DFT results

[r2SCAN+rVV10] SrSnOTe [Pnma]: elastic constant C11 = 29.3 GPa, elastic constant C12 = 26.4 GPa, elastic constant C13 = 26.5 GPa, elastic constant C22 = 73.2 GPa, elastic constant C23 = 18.5 GPa, elastic constant C33 = 71.6 GPa
[r2SCAN+rVV10] cesium hafnium bromide CsHf2Br9 [P2/c, #13]: elastic constant C46 = -0.4 GPa
[r2SCAN+rVV10] Rb2SiOSe2 [C2/m] (remark: elastically unstable): elastic constant C44 = -5.7 GPa, elastic constant C55 = 13.8 GPa, elastic constant C66 = -1.6 GPa, elastic constant C15 = 0.7 GPa, elastic constant C25 = -1.3 GPa, elastic constant C35 = -5.8 GPa
[r²SCAN] Dy-Ni-Ga compound DyNiGa2 [Cmcm, #63]: elastic constant C44 = 59.1 GPa, elastic constant C55 = 101 GPa, elastic constant C66 = 45.8 GPa
[r2SCAN+rVV10] C12H16N6O10 [P-1, #2]: elastic constant C24 = -2.4 GPa, elastic constant C25 = -1.5 GPa, elastic constant C26 = -33.2 GPa, elastic constant C34 = -10.0 GPa, elastic constant C35 = -13.3 GPa, elastic constant C36 = 1.5 GPa
[r2SCAN+rVV10] cesium gold telluride CsAuTe3 [C2/c, #15]: elastic constant C11 = 37.8 GPa, elastic constant C12 = 11.4 GPa, elastic constant C13 = 18.3 GPa, elastic constant C22 = 21.7 GPa, elastic constant C23 = 11.6 GPa, elastic constant C33 = 29.1 GPa
[r²SCAN] Ca-Ni-Cu compound Ca3Ni3Cu [Cmcm, #63]: elastic constant C44 = 30.2 GPa, elastic constant C55 = 33.4 GPa, elastic constant C66 = 29.7 GPa
[r²SCAN] iron cobalt phosphide FeCoP2 [Pmn2_1, #31]: elastic constant C11 = 363 GPa, elastic constant C12 = 106 GPa, elastic constant C13 = 142 GPa, elastic constant C22 = 466 GPa, elastic constant C23 = 116 GPa, elastic constant C33 = 400 GPa
[r2SCAN+rVV10] Ag6S2Te [C2/m, #12] (remark: elastically unstable): elastic constant C11 = 64.1 GPa, elastic constant C12 = 37.9 GPa, elastic constant C13 = 40.1 GPa, elastic constant C22 = 55.9 GPa, elastic constant C23 = 17.6 GPa, elastic constant C33 = 52.0 GPa
[r²SCAN] CaPt4Ag [F-43m]: elastic constant C11 = 235 GPa, elastic constant C12 = 130 GPa, elastic constant C44 = 83.4 GPa
[r2SCAN+rVV10] F3OV [P2_1/c, #14]: elastic constant C11 = 76.2 GPa, elastic constant C12 = 6.2 GPa, elastic constant C13 = -0.3 GPa, elastic constant C22 = 72.6 GPa, elastic constant C23 = 18.6 GPa, elastic constant C33 = 32.0 GPa
[r²SCAN] lanthanum cobalt nickel germanide La2CoNiGe4 [Amm2, #38]: elastic constant C44 = 64.0 GPa, elastic constant C55 = 69.6 GPa, elastic constant C66 = 50.5 GPa